1. SrAg2Se2 (space group P-3m1): HSE06 calculated band gap 1.5 eV
2. Ba2Ag2Te3 (space group C2/m): HSE06 calculated band gap 2.0 eV